Simulation summary

At the r2SCAN level, Zn2Pt19Ag15 (space group P1) (close pair) shows a shortest Zn–Zn distance of 2.740 Å. According to r2SCAN, monoclinic Pd25Zn2Ta9 (space group C2, #5) (distant dopant pair) has a shortest Zn–Zn distance of 4.787 Å. At the r2SCAN level, triclinic ZnZr8O9 (space group P1, #1) (middle dopant–dopant configuration) shows a shortest Zn–Zn distance of 4.258 Å. According to r2SCAN, Fe8Al5ZnGe2 (space group Amm2) (close pair) (remark: doubtful) has a shortest Zn–Zn distance of 2.967 Å. According to r2SCAN, monoclinic AgPd8ZnZr2 (space group Cm, #8) (pair in the close arrangement) has a shortest Zn–Zn distance of 3.066 Å.